Calculations on the band of the antisymmetric Ge-H stretch of GeH3 bonded to Si (2 modes per cell) at the reacting site after the step Ge2H6(g) → GeH3* + GeH3* (at two top atoms that face each other across a trough (bare Si and bare Si)) on H/Si(110) (H-capped everywhere but the reacting site) (1.3 nm² cell) with rev-vdW-DF2 (remark: not checked against measurements; the product may have lower forms) yield an out-of-plane IR intensity per cell of 2.8 km/mol. With r2SCAN+rVV10, we obtain for the band of the antisymmetric deformation of CH3 bonded to Si (6 modes per cell) at the reacting site after the step O-H* + HfCl4 → O-HfCl3* + HCl on (101) face of α-cristobalite SiO2 bearing 2.4 –OSi(CH3)3 and 2.4 –OH groups per square nanometer (1.6 nm² cell) (remark: not checked against measurements; one of several forms of this termination; the product may have lower forms) an out-of-plane IR intensity per cell of 4.7 km/mol.